Simulation summary

r2SCAN+rVV10 run on SiO2 (amorphous, densified), one NH3 molecule, at one cell's bottleneck, in a ring of 8 Si and 8 O atoms, centred 1.74 Å from the nearest atom of the undisturbed glass, closest contact H to O 1.82 Å, at the transition state (remark: the glass is a bond-switching model; one of the path's saddles is unconfirmed, so the barrier may be too low; a lower path may be missing) finished: net charge of the molecule from Bader analysis = 0.05 e, maximum intramolecular bond length d_max = 1.023 Å, maximum atomic displacement of the glass = 0.72 Å, strain energy E_strain of the host glass = 2.50 eV